the second transition state in the aqueous cleavage of the Ge-Ge bond of GeH(GeH3)(OH)-GeH3 (a cluster model of germanium) by OH⁻, 3 further explicit waters, etchant at 1 mol/L, associative path; at this point: Ge-Ge breaks
functional: ωB97M-V/SMD//B3LYP-D4
Wiberg bond index (WBI) for the Ge-Ge bond to the departing group: 0.30
intrinsic atomic orbital (IAO) charge on the Ge center: 0.94 e
q$_{IAO}$(leaving Ge): -0.31 e